DFT results

CdZnSeTe (R3m) by Stillinger-Weber (force field) -> volume 28.1 Å³/atom